Calculated properties

crystal	space group	system	theory	result
tantalum boride (Ta3B2)	P4/mbm	Cu_Ta defect (12-fold site), 8.33% Cu doping	BEEF-vdW	density of states within about 0.4 eV of the Fermi level 0.328 states/eV per atom
vanadium rhodium carbide (V2RhC)	P63/mmc	-	DFT-r2SCAN	density of states within about 0.4 eV of the Fermi level 0.725 states/eV per atom
Mg2RuGa3 intermetallic	R-3m	neutral Ga_Ru defect, simulation box of 24 atoms	optB88-vdW	density of states within about 0.4 eV of the Fermi level 0.367 states/eV per atom
V2Al3	C2/m	neutral V-on-Al antisite (14-fold site), 30-atom cell	DFT-HSE06	density of states within about 0.4 eV of the Fermi level 0.362 states/eV per atom
Y8ZnTe4Se3	R-3m	neutral Zn_Y defect (next to 2 Se, 3 Te and 1 Zn), simulation box of 32 atoms	DFT-PBEsol	density of states within about 0.4 eV of the Fermi level 0.438 states/eV per atom
Zr4FeCo intermetallic	I422	neutral Co_Fe defect, simulation box of 24 atoms	DFT-PBEsol	density of states within about 0.4 eV of the Fermi level 1.090 states/eV per atom
tantalum palladium sulfide (Ta2PdS6)	C2/m	N_S defect (site 2 of 3), 1 out of 18	MS0	density of states within about 0.4 eV of the Fermi level 0.182 states/eV per atom
SrHgPb	Cmc21	-	DFT-r2SCAN	density of states within about 0.4 eV of the Fermi level 0.231 states/eV per atom
As	P-3m1	-	rVV10	density of states within about 0.4 eV of the Fermi level 0.137 states/eV per atom
platinum nickel silicide (PtNi3Si4)	P21/m	-	MVS	density of states within about 0.4 eV of the Fermi level 0.272 states/eV per atom
yttrium palladium rhodium germanide (Y2Pd3RhGe4)	P-4m2	-	HSEsol	density of states within about 0.4 eV of the Fermi level 0.386 states/eV per atom
filled skutterudite CaFe4Sb12	-	neutral Ca_i defect, simulation box of 34 atoms	DFT-PBEsol	density of states within about 0.4 eV of the Fermi level 0.710 states/eV per atom; spin polarisation near the Fermi level -9.43 %; net spin moment of the cell 0.880 μB; largest spin moment on one atom 0.199 μB
silver lead telluride (Ag2PbTe3)	Cm	-	DFT-r2SCAN	density of states within about 0.4 eV of the Fermi level 0.413 states/eV per atom
Ba2TiNbO6	P4/mmm	neutral O interstitial, 30-atom cell	SCAN	density of states within about 0.4 eV of the Fermi level 0.132 states/eV per atom
Ca2RhPt3	R-3m	Au substituting for Pt, 1 in 12	DFT-PBEsol	density of states within about 0.4 eV of the Fermi level 0.554 states/eV per atom
Zr2Ti6Si7Ge	Cm	-	HSEsol	density of states within about 0.4 eV of the Fermi level 0.266 states/eV per atom